Calculated properties

trigonal Gd₂MgAu₃ (P3̄m1, no. 164)
functional: PBE
density: 11.41 g cm⁻³
energy above the convex hull of competing phases: 17 meV/atom
E_coh: 3.78 eV/atom
density of states at the Fermi level: 0.64 per eV per atom

Mg2ScO2(BO3) (Cm)
functional: r2SCAN
density: 3.38 g cm⁻³
energy above the convex hull of competing phases: 28 meV/atom
E_coh: 6.23 eV/atom